Calculated properties

At the r2SCAN meta-GGA level, Nb2NiSi2 (niobium nickel silicide) [No. 71] shows a λ × mean-squared phonon energy from r2SCAN (SOC correction included, if any) of 129 meV² and a logarithmically averaged phonon energy ħω_log of 23.2 meV.

According to r2SCAN+U, CaFeTeO6 [No. 5] has a formation energy of -1.82 eV/atom.

According to r2SCANh, W2As2O9 [No. 64] has an optical dielectric constant of 4.54, a frequency of the lowest Γ-point optical mode of 38 1/cm and a max. Gamma-point phonon frequency (incl. LO/TO splitting) of 1014 1/cm.

According to r2SCAN meta-GGA, AgCdAlTe3 (silver cadmium aluminum telluride) [No. 21] has a formation energy of -0.47 eV/atom.

According to r2SCAN meta-GGA, YOsSi (yttrium osmium silicide) [No. 62] has a shear modulus μ of 62 GPa and a Young's modulus of 164 GPa.

At the r2SCAN meta-GGA level, BaPd3Au2 [P6/mmm] shows a B0 of 105 GPa.

According to PBEsol+DMFT at 600 K with no U on the anions, Na2CoGeO4 [No. 31] has a R(633 nm) from DMFT of 9 %.

At the r2SCAN meta-GGA level, Y2GaTe (yttrium gallium telluride) [No. 63] (remark: without scattering by electrons; metallic, and in good metals electrons carry most of the heat; the lattice part leaves out scattering by electrons, so may be too high) shows a phononic thermal conductivity κph parallel to the crystallographic a axis at 300 K from the BTE at the r2SCAN level of 10.67 W m⁻¹ K⁻¹, a b-axis lattice thermal conductivity at 300 K from the Boltzmann transport equation with r2SCAN of 3.61 W m⁻¹ K⁻¹, a κph ∥ c (300 K, BTE, r2SCAN) of 10.54 W m⁻¹ K⁻¹, an average lattice thermal conductivity κL at 300 K without isotope scattering (Boltzmann transport equation, r2SCAN) of 8.45 W m⁻¹ K⁻¹ and a LTC in the direction of easiest heat flow at 300 K from the phonon Boltzmann equation at the r2SCAN level of 10.67 W m⁻¹ K⁻¹.

According to r2SCAN meta-GGA, the (1 0 0) surface of Ag2CuTaTe4 (silver copper tantalum telluride) [No. 111] has a γ_surf of 0.31 J m-2.

At the r2SCAN+rVV10 level, Hf7ZrO16 (hafnium zirconium oxide) [No. 119] shows a V/N of 11.0 Å³/atom.

At the r2SCAN0 level, Ba3SiO5 [No. 140] shows a formation energy of -3.19 eV/atom.

According to r2SCAN meta-GGA, the Li-Sc-Ni compound LiSc4Ni3 [No. 139] has a shear modulus μ of 40 GPa and a Young's modulus of 104 GPa.

At the r2SCAN+rVV10 level, Cd4BeS5 (cadmium beryllium sulfide) [No. 82] shows a magnetic moment of 0.00 μB per atom.

At the Boltzmann equation in r2SCAN level, NaGaTe2 (sodium gallium telluride) [No. 140] shows a r2SCAN Boltzmann-equation mean phonon linewidth relative to frequency at 300 K of 10.10 %.

At the G0W0@r2SCAN level, rutile-type ZrO2 shows an onset energy of fast electron-initiated impact ionization (G0W0) of 8.49 eV, a calculated Eg (G0W0, as used in the ionization rates) of 5.69 eV, an onset energy of fast impact ionization for holes (G0W0) of 16.5 eV and a G0W0 quasiparticle lifetime of electrons 15 eV above the conduction band minimum of 1.13 fs. As measured, ZrO2 (phase not stated) has a band gap of 5.8 eV (gate oxide).

According to r2SCAN meta-GGA, the Tb-Cd-Sn compound TbCdSn [No. 194] has a B0 of 63 GPa.

At the AMSET without the carriers' screening of phonons (r2SCAN's bands fitted to HSE06's, with spin-orbit coupling) level, Cu2MgSiSe4 [No. 31] shows a polar optical phonon (POP) fraction of intrinsic hole scattering at 600 K of 97 %, a thermoelectric power factor (PF) anisotropy ratio, best/worst axis, with hole doping optimized for the best axis (AMSET, T = 600 K) of 4.3, a maximum p-type power factor along the best axis at 600 K from AMSET of 16.1 μW/(cm K²), a p-type conductivity at p = 10¹⁹ cm⁻³ and 600 K (AMSET) of 17 S/cm and an AMSET carrier mobility at a p-type doping level of 10¹⁹ cm⁻³ and T = 600 K of 11 cm2/V·s.

According to derived from AMSET without the carriers' screening of phonons (r2SCAN's bands fitted to HSE06's, with spin-orbit coupling), and from the phonons' Boltzmann equation (r2SCAN+rVV10), CaHgCd2Se4 [I-42m] has a peak n-type ZT at 600 K with the lattice thermal conductivity scaled from 300 K of 0.411.

According to r2SCAN meta-GGA, Ca2SnGeN4 [No. 31] has a V/N of 15.2 Å³/atom.

At the r2SCAN+rVV10 level, Gd3AlO6 (gadolinium aluminum oxide) [No. 36] shows a shear modulus μ of 66 GPa and a Young's modulus of 173 GPa.

At the r2SCAN meta-GGA level, ZrGeO4 [I41/a] shows a mass density of 6.02 g/cm3, a ΔE vs. competing phases of -15 meV/atom and a cohesive energy per atom of 6.29 eV/atom.

According to r2SCAN meta-GGA, Cu7S4 (copper sulfide) [No. 62] has a shear modulus μ of 18 GPa and a Young's modulus of 52 GPa.

According to r2SCAN+U, CuFe2V3O12 (copper iron vanadium oxide) [No. 2] has a formation energy of -1.90 eV/atom.

At the r2SCAN meta-GGA level, the (0 1 0) surface of AgCdInS3 (silver cadmium indium sulfide) [No. 8] shows a γ_surf of 0.43 J m-2.

At the ensemble Monte Carlo (on r2SCAN's valleys corrected by HSE06) level, Mg2ZnAs2 (magnesium zinc arsenide) [No. 156] (remark: with couplings borrowed from higher states) shows a (v_peak − vd(2E_peak))/v_peak for electrons at 600 K of 20 %, a maximum electron drift velocity (T = 600 K) of 0.662 10⁷ cm/s, an electric field to reach 90% of the maximum electron drift velocity at 600 K of 75 kV/cm, a MC-simulated electron mobility μn along the applied field at T = 600 K of 100 cm2/V·s, a field Ep at the maximum of the 600 K electron velocity-field curve of 110 kV/cm and an average electron energy at 100 kV/cm and 600 K of 0.230 eV.

According to r2SCAN+U, CaSc2O4 (calcium scandium oxide) [No. 227] has a shear modulus μ of 52 GPa and a Young's modulus of 139 GPa.

According to r2SCAN+DMFT at 600 K with a fixed double counting, paramagnetic, with an assumed rate for phonons, the Fe-Ga compound FeGa [No. 166] has an electrical resistivity ρ of the paramagnetic phase at 600 K from DMFT of 191 μΩ·cm and a thermopower S (DMFT, PM phase, 600 K) of -6 μV/K.

At the r2SCAN+U level, CaMn2SnO6 (calcium manganese tin oxide) [No. 146] (remark: without scattering by spins) shows a κph,a (300 K, r2SCAN+U BTE) of 8.24 W m⁻¹ K⁻¹, a b-axis κL at 300 K from the phonon BTE with r2SCAN+U of 8.24 W m⁻¹ K⁻¹, a phonon thermal conductivity in the c direction at 300 K from the BTE with r2SCAN+U force constants of 5.92 W m⁻¹ K⁻¹, a lattice thermal conductivity along the most conductive direction at 300 K (BTE, r2SCAN+U) of 8.24 W m⁻¹ K⁻¹ and an average lattice thermal conductivity of the isotopically pure crystal at 300 K (BTE, r2SCAN+U) of 7.52 W m⁻¹ K⁻¹.

According to Boltzmann equation in r2SCAN, with Te's mass set to 74.9, RuAsTe [P21/c] (temperature: 300, mass of: Te, mass: 74.9) has a share of κ_lat due to interband phonon tunnelling at 300 K (r2SCAN, Boltzmann equation, mass substitution on one element) of 0.40 %, a four-phonon contribution to the total scattering rate of heat-carrying phonons at 300 K with one element's mass modified (BTE, r2SCAN) of 3.7 %, a phonon mean free path at 50% cumulative lattice thermal conductivity at 300 K (BTE, r2SCAN, one element's mass changed) of 85.9 nm, a lattice thermal conductivity along the a axis at 300 K from the Boltzmann transport equation in r2SCAN with the atomic mass of one element changed of 25.15 W m⁻¹ K⁻¹, a b-axis lattice thermal conductivity at 300 K (BTE, r2SCAN) with the atomic mass of one element changed of 27.16 W m⁻¹ K⁻¹ and a κph ∥ c (300 K, phonon BTE, DFT-r2SCAN, modified mass for one element) of 29.43 W m⁻¹ K⁻¹.

At the r2SCAN meta-GGA level, the Sc-Co-Ga compound Sc3Co2Ga9 [No. 71] shows a B0 of 105 GPa.

According to r2SCAN+rVV10, Li2ZnGeO4 [No. 7] has a shear modulus μ of 45 GPa and a Young's modulus of 116 GPa.

At the r2SCANh level, SrNb2O4 (strontium niobium oxide) [No. 57] shows a magnetic moment of 0.00 μB per atom.